First-principles data

PBEsol on HSE06 geometries run on diamond cubic Si (Fd-3m), interstitial C next to interstitial H, charge 0, spin 1/2, about C1 symmetry, nucleus: Si with 1 C at 1.89 Å and 3 Si at 2.32 to 2.43 Å, 3.15 Å from the atom with the most spin finished: atomic spin population (Voronoi partitioning) = 0.016 electrons